Simulation summary

| crystal | symmetry | functional | density-of-states mass of the electrons by G0W0 [mₑ] |
|---|---|---|---|
| Na4CdP2 | R-3m | G0W0@r2SCAN, with spin-orbit coupling where it matters, at 300 K | 0.22 |
| barium metatantalate (BaTa₂O₆) | #123 | G0W0@r2SCAN, with spin-orbit coupling where it matters, at 300 K | 0.67 |